Simulation summary

[DFT-PBEsol] vanadium niobium germanide (V2NbGe2) (space group No. 127): D(E) averaged from about 0.2 eV below to about 0.2 eV above EF = 0.900 states/eV per atom
[DFT (LDA)] 6R-TaSe2 (space group R3m), at 1.5 GPa: D(E) averaged from about 0.2 eV below to about 0.2 eV above EF = 0.555 states/eV per atom